First-principles data

Compound & Symmetry & Case & Functional & Result \\
\hline
MgHgSi2As4 & I-4 & Co on Si's site & the study of a defect (r2SCAN, along one configuration coordinate) & width of the defect's emission band at half its height, at 300 K 0.17 eV \\
hafnium germanate & I4₁/a, #88 & substitutional vanadium impurity at the hafnium site & the study of a defect (r2SCAN, along one configuration coordinate) & width of the defect's emission band at half its height, at 300 K 0.62 eV; defect's Huang-Rhys factor 11.5 \\
calcium zinc oxysulfide & P6₃mc, #186 & substitutional tin impurity at the calcium site & the study of a defect (r2SCAN, along one configuration coordinate) & width of the defect's emission band at half its height, at 300 K 0.52 eV; defect's Huang-Rhys factor 13.7 \\
ZnCu₂SiTe₂Se₂ & C2, #5 & substitutional cobalt impurity at the silicon site & the study of a defect (r2SCAN, along one configuration coordinate) & width of the defect's emission band at half its height, at 300 K 0.12 eV \\
ZnAg₂GeTe₄ & I-4, #82 & substitutional chromium impurity at the germanium site & the study of a defect (r2SCAN+rVV10, along one configuration coordinate) & width of the defect's emission band at half its height, at 300 K 0.18 eV; defect's Huang-Rhys factor 8.7 \\
orthorhombic iron ditelluride & - & substitutional copper impurity at the iron site & the study of a defect (r2SCAN, along one configuration coordinate) & width of the defect's emission band at half its height, at 300 K 0.12 eV \\
Ba3Te2O9 & P63/mmc & V on Te's site & the study of a defect (r2SCAN, along one configuration coordinate) & width of the defect's emission band at half its height, at 300 K 0.73 eV; defect's Huang-Rhys factor 24.7 \\
Cd₄TeSe₃ & Pmm2, #25 & substitutional bismuth impurity at the tellurium site & the study of a defect (r2SCAN+rVV10, along one configuration coordinate) & width of the defect's emission band at half its height, at 300 K 0.26 eV; defect's Huang-Rhys factor 14.3 \\